First-principles data

Zr2CoSb [P21/m] | PBEsol | enthalpy of formation -0.6 eV atom⁻¹
rhombohedral Hg3Cd4Se3Te4 [R3m] | r²SCAN | enthalpy of formation -0.5 eV atom⁻¹
CoAuCu4Sn6 [P-3m1] | MACE-MPA-0 (machine-learned potential) | enthalpy of formation 0.0 eV atom⁻¹
orthorhombic V2NbSb [Ama2] | PBEsol | enthalpy of formation -0.2 eV atom⁻¹
monoclinic ZnCu2GeSTe3 [Cm] | r²SCAN | enthalpy of formation -0.3 eV atom⁻¹
tetragonal ordered In0.5Ga0.5As0.5Sb0.5 [P4/mmm] | r²SCAN | enthalpy of formation 0.0 eV atom⁻¹
B2 PtTi | HSE06 (remark: doubtful: it includes the strain energy of another functional's geometry) | enthalpy of formation -0.9 eV atom⁻¹
cubic CuTa [Pm-3m] | HSE06 (remark: doubtful: it includes the strain energy of another functional's geometry) | enthalpy of formation 0.2 eV atom⁻¹
Sc2Cu2In [P4/mbm] | LAK | enthalpy of formation -0.4 eV atom⁻¹
orthorhombic CuIn2Sb [Amm2] | HSE06 (remark: doubtful: it includes the strain energy of another functional's geometry) | enthalpy of formation 0.0 eV atom⁻¹
trigonal TaZrHfSe6 [P3m1] | r2SCAN+rVV10 (remark: doubtful: it includes the strain energy of another functional's geometry) | enthalpy of formation -1.3 eV atom⁻¹
orthorhombic MnCu2AgSe4 [Aem2] | r²SCAN | enthalpy of formation -0.3 eV atom⁻¹